Computed values

Formula & System & Functional & Remark & Activation barrier for a jump into an adjacent vacant Ti site [eV] \\
\hline
Sn atom occupying an Ti site in amorphous TiN & average over sites & RPBE on r2SCAN geometries & not checked against measurements; a learned potential made the glass; sites were chosen for an easy hop of the host's atom & 0.51 \\
Pd atom occupying an Ti site in amorphous Ti42C17N41 & average over sites & PBEsol on r2SCAN geometries & not checked against measurements; a learned potential made the glass; some hops end in hardly any well; sites were chosen for an easy hop of the host's atom & 0.49 \\